DFT results

formula  symmetry  system  functional  remark  shear sound speed (polycrystalline) [km/s]  Debye temperature from elastic constants [K]
Mo-Ag-Ni-Al compound Mo2Ag2NiAl3  P4mm, tetragonal  -  r²SCAN  -  2.953  398.5
calcium magnesium sulfide CaMgS2  Pmmn, orthorhombic  -  r²SCAN  -  2.709  326.5
Y4GeBiSe2  Imma, orthorhombic  Imma configuration, 62% heteroatomic pairs  PET-OMAD-S (machine-learned potential)  -  2.441  274.5
Al4BP5  I-4m2  -  PBEsol  -  4.604  576.4
barium iron nickel phosphide BaFeNiP2  F222, orthorhombic  -  PBEsol  -  2.933  373.3
palladium selenide PdSe2  C2/c, monoclinic  -  HSE06+D3(BJ)  -  2.317  284.2
SrB2S4  Cccm, orthorhombic  -  PBEsol  -  3.014  374.3
Mo-Co compound Mo7Co  R-3m, rhombohedral  -  r²SCAN  not the ground state  3.319  446.5
Mg2SnCdS4  C2/m  -  PBEsol  -  3.002  368.9
V2GaS4  I41/amd  -  PBEsol  -  2.571  332.6
indium gallium aluminum arsenide InGaAl5As7  R3m, rhombohedral  -  PBEsol  -  2.970  343.4
cesium lead chloride Cs2PbCl4  C2/m, monoclinic  -  WC  -  1.493  153.4
Ga2GeTe  Pmn21, orthorhombic  -  MACE-MPA-0 (machine-learned potential)  -  1.849  204.4
AuAg  P21/m  -  HSE06  -  1.450  187.2
wurtzite ZnPo  -  -  r²SCAN  -  1.623  170.7
Ag2AlInO4  P2/m  -  PBEsol  -  2.569  368.8